First-principles data

MnLa<sub>2</sub>SrO<sub>6</sub> (P2<sub>1</sub>/c) by r²SCAN+U (remark: the magnetic order is undecided) => maximum atomic magnetic moment μ<sub>max</sub> 2.59 Bohr magnetons, magnetisation μ<sub>0M</sub> 0.26 T
FeMnMgS<sub>3</sub> (P1) by r²SCAN+rVV10 (remark: the magnetic order is undecided) => maximum atomic magnetic moment μ<sub>max</sub> 4.32 Bohr magnetons, magnetisation μ<sub>0M</sub> 0.08 T, energy gain of the FM state over the most stable alternative spin configuration -117 meV per magnetic atom
NiFeInO4 (Pc) by r²SCAN+U => maximum atomic magnetic moment μ<sub>max</sub> 3.85 Bohr magnetons, magnetisation μ<sub>0M</sub> 0.00 T, energy gain of the FM state over the most stable alternative spin configuration -94 meV per magnetic atom; vs measured: NiFeInO4 (spinel, Fd-3m): saturation moment per atom 0.357 μB
Cr<sub>3</sub>MgS<sub>4</sub> (C2/c) by r2SCAN => maximum atomic magnetic moment μ<sub>max</sub> 3.36 Bohr magnetons, magnetisation μ<sub>0M</sub> 0.00 T, energy gain of the FM state over the most stable alternative spin configuration -66.1 meV per magnetic atom
IrMn (P4/mmm) by PBEsol => maximum atomic magnetic moment μ<sub>max</sub> 2.58 Bohr magnetons, magnetisation μ<sub>0M</sub> 0.00 T, unsigned degree of spin polarisation at E<sub>F</sub> 0.00 %, energy gain of the FM state over the most stable alternative spin configuration -297 meV per magnetic atom
FeMnBiBaO<sub>5</sub> (P4/nmm) by r2SCAN => maximum atomic magnetic moment μ<sub>max</sub> 3.72 Bohr magnetons, magnetisation μ<sub>0M</sub> 0.00 T, energy gain of the FM state over the most stable alternative spin configuration -306.8 meV per magnetic atom
SnCo<sub>2</sub>NiO<sub>6</sub> (Pc) by r²SCAN+U+rVV10 => maximum atomic magnetic moment μ<sub>max</sub> 1.65 Bohr magnetons, magnetisation μ<sub>0M</sub> 0.00 T
In<sub>8</sub>AgCr (R-3m) by r2SCAN (remark: the magnetic order is undecided) => maximum atomic magnetic moment μ<sub>max</sub> 3.40 Bohr magnetons, magnetisation μ<sub>0M</sub> 0.00 T, unsigned degree of spin polarisation at E<sub>F</sub> 0.00 %